α-cristobalite SiO2(101) slab bearing 4.9 single silanols (≡Si-OH) per square nanometer of surface, band of the O-H stretch of OH bonded to Si (one mode per cell) at the reacting site after the step O-HfCl3* + iPrOH → O-HfCl2(OiPr)* + HCl (earlier: HfCl4 binds at O-H and loses Cl as HCl), computational cell 1.6 nm² in area by r2SCAN+rVV10 (remark: not checked against measurements; the product may have lower forms) -> out-of-plane IR intensity per cell 3.5 km/mol
otherwise H-terminated Si0.5Ge0.5(001)-(2×1), band of the antisymmetric Ge-H stretch of GeH3 bonded to Si (4 modes per cell) at the reacting site after the step Ge2H6(g) → GeH3* + GeH3* (at the two atoms of one dimer (bare Si and bare Si)), computational cell 2.5 nm² in area by rev-vdW-DF2 (remark: not checked against measurements; the product may have lower forms) -> out-of-plane IR intensity per cell 19 km/mol
β-phase Si3N4 (0001) surface with areal densities of 6.0 NH2/nm² and 6.0 NH/nm², band of the scissor of NH2 bonded to Si (one mode per cell) at the reacting site before the step N-H* + SiHCl3 → N-SiHCl2* + HCl, computational cell 1.5 nm² in area by r2SCAN+rVV10 (remark: not checked against measurements) -> out-of-plane IR intensity per cell 30 km/mol
H-terminated Si(110) (apart from the reaction site), band of the bend of SiH bonded to three Si (6 modes per cell) at the reacting site after the step SiHCl3(g) → SiHCl2* + Cl* (at two bonded surface atoms (bare Si and bare Si)), computational cell 1.3 nm² in area by r2SCAN+rVV10 (remark: not checked against measurements; the product may have lower forms) -> out-of-plane IR intensity per cell 2.9 km/mol
clean Ge(100)-p(2×2) with buckled dimers, band of the Mo-Ge stretch of Ge bonded to three Ge and Mo (mixed with the motion of the slab's own bonds; one mode per cell) at the reacting site after the step MoO2Cl* → MoO2* + Cl* (earlier: MoO2Cl2 dissociates at its bond to Cl), computational cell 1.3 nm² in area by rev-vdW-DF2 (remark: not checked against measurements; the product may have lower forms) -> out-of-plane IR intensity per cell 0.0 km/mol
aminated monoclinic HfO2(001) with surface densities of 3.8 bridging NH2/nm² and 3.8 bridging OH/nm², band of the antisymmetric Si-C stretch of CH3 bonded to Si (mixed with the rock of CH3 bonded to Si; 2 modes per cell) at the reacting site after the step N-H* + SiMe3(NMe2) → N-SiMe3* + HNMe2, computational cell 1.1 nm² in area by PBEsol (remark: not checked against measurements; the product may have lower forms) -> out-of-plane IR intensity per cell 0.0 km/mol
hydroxylated (0001) surface of α-Al2O3 at a bridging OH coverage of 15.3 nm⁻², band of the Al-O stretch of OH bonded to two Al and Hf (one mode per cell) at the reacting site after the step O-H* + HfI4 → O-HfI3* + HI, computational cell 1.4 nm² in area by r2SCAN+rVV10 (remark: not checked against measurements; the product may have lower forms; less sure, as it couples to atoms that were held) -> out-of-plane IR intensity per cell 35 km/mol